H<sub>2</sub>S adsorbed on hydroxylated m-HfO<sub>2</sub>(-111), 2.3 terminal + 2.3 bridging OH nm⁻² (not dissociated, surface concentration 0.76E14 cm-2) was studied in RPA+rSE@PBEsol//r2SCAN+rVV10 (remark: not checked against measurements), where its adsorption energy (negative if bound) equals -0.92 eV.

Within LAK with a full core hole on r2SCAN geometries, an O atom (neighbours Zn at 1.89 Å (which has 4 O), Zn at 1.96 Å (4 O), In at 2.09 Å (5 O), Zn at 2.19 Å (5 O); 2.5 Å from the defect) at an O vacancy (charge +2; the missing O was bonded to 3 In and 1 Zn; nearest metals In at 2.1 Å, In at 2.4 Å, Zn at 2.5 Å, In at 2.8 Å and Zn at 3.1 Å) in amorphous In-Ga-Zn-O (In:Ga:Zn = 2:1:1) (remark: such values missed their lab check; a learned potential made the glass; includes a lasting rearrangement of the glass) is found to have a shift of the onset of the O K-edge absorption (relative to the same atom without the defect) of -0.38 eV and a shift of the centroid of the O K-edge absorption (relative to the same atom without the defect) of 0.25 eV.

the gas-phase dissociative ionization e⁻ + GeH2(PMe3) → GeH(PMe3)⁺ + H + 2 e⁻ was studied in PBE0-D3(BJ)//ωB97X-D3(BJ) (remark: not checked against measurements), where its thermochemical threshold energy at 0 K equals 8.98 eV.

Within r2SCAN-D4//ωB97X-D3(BJ), the gas-phase ion-pair formation e⁻ + BeI2 → BeI⁺ + I⁻ + e⁻ (remark: not checked against measurements) is found to have a thermochemical threshold energy at 0 K of 9.25 eV.